Calculated properties

When an isolated slab with 4 metal-atom layers built from bulk antipolar Pbca HfO2 in the (211) orientation (indexing cell: 10.0 × 5.2 × 5.0 Å, adsorbates: none) is calculated with r²SCAN on r²SCAN+rVV10 geometries (remark: not checked against measurements), the E_surf (mean of both faces) is 1.38 J/m2, the ΔE_tot w.r.t. the bulk P21/c phase is 524.6 meV per cation, the energy of the parent bulk crystal relative to the bulk monoclinic (P21/c) phase is 44.1 meV per cation and the absolute electrostatic potential energy difference between the vacuum regions on either side of the slab is 0.00 eV.

We ran one-shot HSE06 on r²SCAN+rVV10 orbitals and geometries on a substrate-free ZrO2 film 8 cation layers thick, cut parallel to the (100) plane of the tetragonal P42/nmc crystal (indices referred to a 3.6 × 3.6 × 5.2 Å cell, 1 × (2 N substituting for 3 O) per 37 Å² surface cell on each side) (remark: not checked against measurements; it may have no barrier to the lower form; only metastable) and found that its E_surf (mean of both faces, relative to the crystal and free NH3 and H2O at 0 K) is 3.12 J/m2 and its relative energy ΔE with the bulk m-phase (P21/c) and isolated NH3 and H2O at 0 K as reference states is 1007.1 meV per cation.